DFT results

## AuPu(PO4)2 (space group C2/m, monoclinic)
r2SCAN results
site-resolved magnetic moment (Au): -0.29 μB
site-resolved magnetic moment (Pu): 3.51 μB

## VMn2Al3 (space group P4mm, tetragonal)
r2SCAN results
site-resolved magnetic moment (V): 1.87 μB

## C26H28CoN4O12 (space group P-1, triclinic)
r2SCAN+rVV10 results
site-resolved magnetic moment (Co): 2.59 μB

## WMo2Cr (space group P4mm, tetragonal)
r2SCAN results
site-resolved magnetic moment (W): -0.13 μB
site-resolved magnetic moment (Cr): 0.42 μB

## Cs2U2Te5 (space group Cmce, orthorhombic)
r2SCAN+rVV10 results
site-resolved magnetic moment (U): 2.29 μB

## Rb2WF6 (space group P-3m1, trigonal)
r2SCAN+U results
site-resolved magnetic moment (W): 0.95 μB
site-resolved magnetic moment (F): 0.03 μB

## Ta6Fe5Co (space group Immm, orthorhombic)
r2SCAN results
site-resolved magnetic moment (Co): 1.54 μB

## Mn3PdPt4 (space group Cmmm, orthorhombic)
r2SCAN results
site-resolved magnetic moment (Pd): 0.13 μB

## VRhAl5 (space group P4/mmm, tetragonal)
r2SCAN results
site-resolved magnetic moment (V): 1.86 μB

## Sc2TaMn5B2 (space group P4/mbm, tetragonal)
r2SCAN results
site-resolved magnetic moment (Sc): -0.31 μB
site-resolved magnetic moment (Ta): -0.71 μB
site-resolved magnetic moment (B): -0.23 μB

## Li3MnFeO6 (space group C2)
r2SCAN+U results
site-resolved magnetic moment (Mn): 2.57 μB
site-resolved magnetic moment (Fe): -2.68 μB

## Rb2CePa2Te6 (space group C2/m, monoclinic)
r2SCAN+rVV10 results
site-resolved magnetic moment (Ce): 1.08 μB
site-resolved magnetic moment (Pa): 1.33 μB

## MnScSe3 (space group R-3, rhombohedral)
r2SCAN results
site-resolved magnetic moment (Mn): 3.96 μB
site-resolved magnetic moment (Sc): 0.10 μB
site-resolved magnetic moment (Se): -0.09 μB

## TlHgRuCl6 (space group C2)
r2SCAN+rVV10 results
site-resolved magnetic moment (Ru): 0.71 μB

## Ac3Zn2MnO9 (space group P-3m1)
r2SCAN+U results
site-resolved magnetic moment (Zn): 0.09 μB
site-resolved magnetic moment (Mn): 2.61 μB

## Fe(AsF3)2(AsF6)2 (space group P21/c)
r2SCAN+U+rVV10 results
site-resolved magnetic moment (Fe): 3.49 μB